Simulation summary

DFT (r2SCAN) run on cubic GaFe12N4 (Im-3) finished: calculated band gap = 0.00 eV
r2SCAN+rVV10 run on tetragonal CuAgI2 (P-42m) finished: volume = 28.4 Å³ per atom